Simulation summary

S<sub>Te</sub><sup>0</sup> in trigonal VSnS<sub>3</sub>Te (space group No. 156) (24-atom simulation cell) was studied in PBEsol+DMFT, where its largest lasting moment of a d shell in the paramagnet equals 1.099 μB and its largest instantaneous moment of a d shell equals 2.097 μB.
Within HLE17, V<sub>Mo</sub><sup>0</sup> (site 4 of 4) in orthorhombic ordered MoS<sub>0.5</sub>Se<sub>1.5</sub> (space group No. 25) (48-atom simulation cell) is found to have a net spin moment of the cell of 4.008 μB and a largest spin moment on one atom of 0.485 μB.
B<sub>O</sub> in cubic BaFeO<sub>3</sub> (1 of 24 replaced) was studied in DFT-PBEsol (remark: doubtful), where its substitution energy equals -0.12 eV.
The (110) surface of VCr (space group Imma) (7.0 Å film) was studied in DFT (LDA), where its calculated band gap equals 0.00 eV.